Calculated properties

clean Pt(111), surface Pt atom (bonded to 9 Pt, and to Co of the adsorbate; level with the adsorbate-free surface's top heavy atom) beside the adsorbed product of the step CCTBA → CO* + C11H10Co2O5* (CCTBA dissociates at its Co-C bond), coverage 0.94 × 10¹⁴ cm⁻² by r2SCAN ΔSCF on r2SCAN+rVV10 geometries (remark: its lab check passed, but had no case like this; the program warned about the relaxation's electronic state; the product may have lower forms) -> Pt 4f7/2 core-level binding energy relative to EF (calibrated against one experimental peak) 70.98 eV, XPS chemical shift of Pt 4f7/2 from the substrate component -0.08 eV, Pt 4f7/2 core-level shift excluding final-state screening, relative to the same line of the substrate -0.24 eV, ΔBE_final(Pt 4f7/2) vs. substrate peak 0.16 eV